Computed values

| Crystal | System | Functional | Remark | Isotropic ⁶⁹Ga hyperfine coupling a [MHz] | Axial ⁶⁹Ga hyperfine coupling b (A∥ = a + 2b) [MHz] |
|---|---|---|---|---|---|
| hexagonal GaN | Ir substitutional on Ga (Ir_Ga), charge +1, spin 1/2, about Cs symmetry, nucleus: Ga with 4 N at 1.94 to 1.99 Å, 3.25 Å from the atom with the most spin, mean of 2 alike | DD-PBE0 on HSE06 geometries | the isotropic part lacks core polarization | 45.9 | 3.01 |